- Cs3Li3P2 (space group R-3m): PBEsol (remark: without LO-TO splitting) highest optical phonon frequency at Γ 522 cm⁻¹
- titanium monosulphide (space group No. 109): r2SCAN (remark: without LO-TO splitting) highest optical phonon frequency at Γ 378 cm⁻¹